Calculated properties

With DFT-LDA, we obtain for Cs1 H6 Ir1 Pb1 (P3m1, no. 156) a formation energy from the elements of -0.36 eV per atom.
Calculations on Ca1 Ga1 Ni1 Sr1 (R3m, no. 160) with PBEsol+DMFT yield a largest screened d-shell local moment in the paramagnetic phase of 0.043 Bohr magnetons, a largest instantaneous d-shell moment m_inst of 0.931 Bohr magnetons and a mass enhancement factor of 1.086.
Calculations on Hf1 O4 Zr1 (Cmmm, no. 65) (at 3 GPa) with DFT (PBEsol) (remark: without LO-TO splitting) yield a highest phonon wavenumber at q = 0 (without LO–TO splitting) of 800 1/cm.
With DFT (r2SCAN), we obtain for Al1 Fe2 Ge1 (Fm-3m, no. 225) an average volume per atom of 11.5 Å³ per atom.
Calculations on C1 Ge3 Si3 Sn1 (Pm, no. 6) with SevenNet-0 (machine-learned potential) yield a polycrystalline transverse sound velocity of 2.329 km s⁻¹ and a θ_D^el of 284.2 K.
Calculations on AgCuSn (I4mm) with DFT (PBEsol) yield a DOS within ~0.2 eV of E_F of 0.282 states/eV per atom, a Voigt–Reuss–Hill shear modulus of 16.79 GPa, a Hill-averaged Young's modulus of 47.67 GPa, an elastic tensor component C11 of 98.92 GPa, an elastic tensor component C12 of 95.19 GPa and an elastic tensor component C13 of 90.03 GPa.
With DFT (PBEsol), we obtain for Al1 O6 Ru1 Sr2 (Fm-3m, no. 225) (+1.5% biaxial strain in the (001) plane) (remark: not the ground state; without LO-TO splitting) a highest phonon wavenumber at q = 0 (without LO–TO splitting) of 790 1/cm.
With hybrid DFT (HSE06), we obtain for In4 P3 Sb1 (P3m1, no. 156) an average volume per atom of 27.8 Å³ per atom.
Calculations on Al1 Ta2 Zn1 (Amm2, no. 38) (+3% biaxial strain in the (001) plane) with DFT (r2SCAN) yield a lowest ω_opt(Γ) (< 0 if imaginary) of 71.27 1/cm.
Calculations on Cu (Fm-3m) with DFT (r2SCAN) yield a lattice parameter a of 3.575 Å, a D_calc of 9.236 g/cm³, a nearest-neighbor distance averaged over all atoms of 2.528 Å, a shortest Cu–X distance (X in the first shell) of 2.528 Å and a maximum first-shell bond length around copper of 2.528 Å. In the lab, Cu (Fm-3m) shows a = 3.62 Å (293 K) and a density of 8.93 g/cm³ (cubic, 298 K).
With hybrid DFT (HSE06), we obtain for Cu1 In1 Se2 (R-3m, no. 166) a D_calc of 5.252 g/cm³, a nearest-neighbor distance averaged over all atoms of 2.389 Å, a lattice parameter a of 4.070 Å, a c-axis lattice parameter of 22.24 Å and a mean In-site bond distance (CN = 6) of 2.756 Å. Measurements on Cu1 In1 Se2 (I-42d) find a density of 5.75 g/cm³.
With AM05, we obtain for BaSrMg (Imma) a DOS within ~0.2 eV of E_F of 1.362 states/eV per atom.
With optPBE-vdW, we obtain for Ge2 S5 Sb1 Sc1 (Cm, no. 8) an average volume per atom of 23.5 Å³ per atom.
Calculations on Ge4 Mo1 Si4 W1 Zr2 (C222, no. 21) with PET-OMat-S (machine-learned potential) yield a lowest ω_opt(Γ) (< 0 if imaginary) of 88.81 1/cm.
Calculations on Cs1 S1 Te1 Y1 (R3m, no. 160) with DFT (r2SCAN) yield a lowest ω_opt(Γ) (< 0 if imaginary) of 55.02 1/cm, a mean clamped-ion dielectric constant of 5.381, a direction-averaged n(0) of 2.320 and a refractive index difference n_e − n_o of -0.253.
Calculations on Pb2 S2 Se1 Zn1 (C2/c, no. 15) with DFT (PBEsol) yield a D_calc of 7.362 g/cm³, a nearest-neighbor distance averaged over all atoms of 2.589 Å, a lattice parameter a of 6.871 Å, a unit-cell parameter b of 12.82 Å, a c-axis lattice parameter of 7.027 Å and a conventional-cell β of 114.8 deg.
With DFT (PBEsol), we obtain for CaInGeH (P3m1) an incompressibility of 47 GPa.
Calculations on Al1 Bi2 Ga3 P2 (P3m1, no. 156) with OFR2 yield an average volume per atom of 25.3 Å³ per atom.
With hybrid DFT (HSE06), we obtain for Ti5 W4 (P-3m1, no. 164) (on the lattice of V5W4) a calculated E_g of 0.00 eV.
With revTPSS, we obtain for As2 B5 Bi2 Sb1 (R3m, no. 160) an average volume per atom of 17.2 Å³ per atom.
Calculations on C4 Si3 Ti1 (P3m1, no. 156) with PET-OMAD-S (machine-learned potential) yield a lowest ω_opt(Γ) (< 0 if imaginary) of 115.8 1/cm, an orientation-averaged phonon thermal conductivity at 300 K of 130.8 W/m·K, a phonon thermal conductivity κ_ph in the plane normal to c at 300 K of 166.6 W/m·K, a c-axis phonon thermal conductivity κ_ph at T = 300 K of 59.05 W/m·K and an average lattice thermal conductivity of the isotopically pure crystal at 300 K of 147.1 W/m·K.
With DFT (r2SCAN), we obtain for Ba1 Mg1 N4 (C2, no. 5) a DOS within ~0.4 eV of E_F of 0.522 states/eV per atom and a max. Γ phonon freq. (computed cell) of 1577 1/cm.
Calculations on As1 Bi2 Ge2 Mg2 P1 (C2, no. 5) with LMBJ yield an effective mass of electrons of 0.06 mₑ.
Calculations on YScAl2N4 (C2/m) (+3% biaxial strain in the (001) plane) with DFT (r2SCAN) yield an elastic strain energy of 16.14 meV atom⁻¹ and a mean in-plane stress σ_∥ (positive = tensile) of 8.110 GPa.